Computed values

Formula; Symmetry; Theory; Result
CaLa2TiO6; R-3; r²SCAN; "mean Ca Bader volume 10.7 Å3; mean La Bader volume 18.8 Å3; mean Ti Bader volume 6.7 Å3; mean O Bader volume 13.5 Å3"
CdZnSe2; R3m; r²SCAN+rVV10; "mean Cd Bader volume 21.3 Å3; mean Zn Bader volume 15.2 Å3; mean Se Bader volume 32.3 Å3"
orthorhombic ZrIrCu; Cmcm; r²SCAN; "mean Zr Bader volume 13.2 Å3; mean Ir Bader volume 22.6 Å3; mean Cu Bader volume 13.2 Å3"
TaNb2Zn; P4mm; r²SCAN; "mean Ta Bader volume 18.0 Å3; mean Nb Bader volume 17.0 Å3; mean Zn Bader volume 16.0 Å3"
tetragonal Rh5Ir2Zn; I4/mmm; r²SCAN; "mean Rh Bader volume 14.2 Å3; mean Ir Bader volume 14.6 Å3; mean Zn Bader volume 10.6 Å3"
RuInSn; P4/nmm; r²SCAN; "mean Ru Bader volume 18.8 Å3; mean In Bader volume 20.2 Å3; mean Sn Bader volume 22.3 Å3"
hexagonal YbHgPb; P63/mmc; r²SCAN; "mean Yb Bader volume 19.3 Å3; mean Hg Bader volume 29.4 Å3; mean Pb Bader volume 31.9 Å3"
ScAg2Zn; F-43m; r²SCAN; "mean Sc Bader volume 11.4 Å3; mean Ag Bader volume 20.4 Å3; mean Zn Bader volume 17.5 Å3"
monoclinic La3Ga4Si4; C2/m; r²SCAN; "mean La Bader volume 23.5 Å3; mean Ga Bader volume 19.3 Å3; mean Si Bader volume 22.1 Å3"
tetragonal Hf2NbRh; P4/mmm; r²SCAN; "mean Hf Bader volume 15.4 Å3; mean Nb Bader volume 21.3 Å3; mean Rh Bader volume 21.9 Å3"
Ca3PI3; I4132; r²SCAN+rVV10; "mean Ca Bader volume 14.5 Å3; mean P Bader volume 40.3 Å3; mean I Bader volume 48.8 Å3"
ScAlSi2; I-4m2; r²SCAN; "mean Sc Bader volume 10.4 Å3; mean Al Bader volume 9.9 Å3; mean Si Bader volume 21.3 Å3"
tetragonal Pd12Ag3Au; P4/mmm; r²SCAN; "mean Pd Bader volume 15.5 Å3; mean Ag Bader volume 14.8 Å3; mean Au Bader volume 17.1 Å3"
ErS2; P21/c; r²SCAN; "mean Er Bader volume 14.2 Å3; mean S Bader volume 22.2 Å3"
Ba2CaGa; P4/mmm; r²SCAN; "mean Ba Bader volume 36.0 Å3; mean Ca Bader volume 58.9 Å3; mean Ga Bader volume 43.8 Å3"
tetragonal Y2ZrIn; P4/mmm; r²SCAN; "mean Y Bader volume 19.9 Å3; mean Zr Bader volume 29.5 Å3; mean In Bader volume 38.1 Å3"
tetragonal Mg2RhAu4; I4/mmm; r²SCAN; "mean Mg Bader volume 5.9 Å3; mean Rh Bader volume 19.2 Å3; mean Au Bader volume 23.8 Å3"
Ag2NpO4; C2/m; r²SCAN+U; "mean Ag Bader volume 18.5 Å3; mean Np Bader volume 14.7 Å3; mean O Bader volume 13.1 Å3"
NiAl2O4; P4122; r²SCAN+U; "mean Ni Bader volume 8.2 Å3; mean Al Bader volume 3.4 Å3; mean O Bader volume 12.5 Å3"
Sr4Zn3Si5; P-6m2; r²SCAN; "mean Sr Bader volume 19.7 Å3; mean Zn Bader volume 20.8 Å3; mean Si Bader volume 28.5 Å3"
monoclinic Sc6GaAs2Se3; C2/m; r²SCAN; "mean Sc Bader volume 11.5 Å3; mean Ga Bader volume 29.9 Å3; mean As Bader volume 29.9 Å3; mean Se Bader volume 29.8 Å3"
orthorhombic Y3MgRhIr2Zn2; Amm2; r²SCAN; "mean Y Bader volume 15.1 Å3; mean Mg Bader volume 6.6 Å3; mean Rh Bader volume 27.4 Å3; mean Ir Bader volume 30.9 Å3; mean Zn Bader volume 16.5 Å3"
tetragonal CaY2Pd3; P4/mmm; r²SCAN; "mean Ca Bader volume 14.3 Å3; mean Y Bader volume 15.2 Å3; mean Pd Bader volume 28.4 Å3"
hexagonal Sc2CSb; P63/mmc; r²SCAN; "mean Sc Bader volume 10.7 Å3; mean C Bader volume 18.5 Å3; mean Sb Bader volume 32.1 Å3"
rhombohedral Ga4B6O15; R3; r²SCAN; "mean Ga Bader volume 6.8 Å3; mean B Bader volume 1.5 Å3; mean O Bader volume 14.6 Å3"
K2Cu(SeO3)2; C2/m; r²SCAN+U; "mean K Bader volume 18.4 Å3; mean Cu Bader volume 10.1 Å3; mean Se Bader volume 14.4 Å3; mean O Bader volume 15.1 Å3"
Ni15AlSn4; P4/mmm; r²SCAN; "mean Ni Bader volume 12.1 Å3; mean Al Bader volume 5.3 Å3; mean Sn Bader volume 14.7 Å3"
orthorhombic Ta3Ag; Cmmm; r²SCAN; "mean Ta Bader volume 17.5 Å3; mean Ag Bader volume 18.6 Å3"
CaYON; P4/mmm; r²SCAN; "mean Ca Bader volume 11.5 Å3; mean Y Bader volume 13.2 Å3; mean O Bader volume 15.2 Å3; mean N Bader volume 17.2 Å3"
orthorhombic YFe6Al6; Immm; r²SCAN; "mean Y Bader volume 14.5 Å3; mean Fe Bader volume 17.0 Å3; mean Al Bader volume 11.3 Å3"
monoclinic Cs4KReO6; C2/m; r²SCAN; "mean Cs Bader volume 32.3 Å3; mean K Bader volume 21.3 Å3; mean Re Bader volume 8.9 Å3; mean O Bader volume 15.4 Å3"
monoclinic In2Cr3O8; C2/m; r²SCAN+U; "mean In Bader volume 12.7 Å3; mean Cr Bader volume 7.3 Å3; mean O Bader volume 12.2 Å3"